Calculated properties

Within HSE06, Sb on Ga's site in α-Ga2O3 (space group R-3c) (charge +2) is found to have a distance from Sb to O (the 3 nearest O) of 1.94 Å, a stretching force constant between Sb and O (the 3 nearest O) of 15.4 eV/Å², a distance from Sb to O (the 4th to 6th nearest O) of 2.01 Å and a stretching force constant between Sb and O (the 4th to 6th nearest O) of 9.7 eV/Å².

Within r2SCAN, Sb on Zn's site in wurtzite ZnO (space group P63mc) (charge +3) is found to have a distance from Sb to O (the 3 nearest O) of 1.91 Å, a stretching force constant between Sb and O (the 3 nearest O) of 21.5 eV/Å², a distance from Sb to O (the 4th nearest O) of 1.92 Å and a stretching force constant between Sb and O (the 4th nearest O) of 20.0 eV/Å².

Within r2SCAN, Sb on Ge's site in rutile GeO2 (space group P42/mnm) (charge +1) is found to have a distance from Sb to O (the 4 nearest O) of 1.96 Å, a stretching force constant between Sb and O (the 4 nearest O) of 14.6 eV/Å², a distance from Sb to O (the 5th to 6th nearest O) of 1.96 Å and a stretching force constant between Sb and O (the 5th to 6th nearest O) of 13.3 eV/Å².

Within r2SCAN, an antimony-on-zirconium substitution (Sb_Zr) in monoclinic ZrO2 (q = +1) is found to have a distance from Sb to O (the 6th nearest O) of 2.09 Å, a stretching force constant between Sb and O (the 6th nearest O) of 3.1 eV/Å², a distance from Sb to O (the 7th nearest O) of 2.59 Å and a stretching force constant between Sb and O (the 7th nearest O) of -3.8 eV/Å².

An antimony-on-zinc substitution (Sb_Zn) in GaInZnO4 (space group R3m) (ordered model, q = +3) was studied in PBEsol (remark: its small supercell probably lowers the symmetry), where its distance from Sb to O (the 3 nearest O) equals 1.93 Å, its stretching force constant between Sb and O (the 3 nearest O) equals 18.8 eV/Å², its distance from Sb to O (the 4th nearest O) equals 1.95 Å, its stretching force constant between Sb and O (the 4th nearest O) equals 15.5 eV/Å², its distance from Sb to O (the 5th nearest O) equals 2.18 Å and its stretching force constant between Sb and O (the 5th nearest O) equals 1.9 eV/Å².

Within r2SCAN, an antimony-on-beryllium substitution (Sb_Be) in wurtzite BeO (q = +1) is found to have a distance from Sb to O (the 3 nearest O) of 2.03 Å, a stretching force constant between Sb and O (the 3 nearest O) of 13.9 eV/Å², a distance from Sb to O (the 4th nearest O) of 2.11 Å and a stretching force constant between Sb and O (the 4th nearest O) of 8.5 eV/Å².

Within HSE06, an antimony-on-aluminum substitution (Sb_Al) in alpha-Al2O3 (charge state q = 0) is found to have a distance from Sb to O (the 3 nearest O) of 2.10 Å, a stretching force constant between Sb and O (the 3 nearest O) of 7.0 eV/Å², a distance from Sb to O (the 4th to 6th nearest O) of 2.23 Å and a stretching force constant between Sb and O (the 4th to 6th nearest O) of 2.3 eV/Å².